First-principles data

Crystal, Space group, Theory, Vzz at the Sr nucleus [×10²¹ V/m²], EFG asymmetry parameter η at the Sr site, Sr NQCC (absolute value) [MHz], Highest pure quadrupole resonance frequency of strontium [MHz], Vzz at the Mo nucleus [×10²¹ V/m²], EFG asymmetry parameter η at the Mo site
SrMo(PO4)2, "P-1, triclinic", r2SCAN+U, 7.86, 0.11, 58.0, 9.65, 8.96, 0.35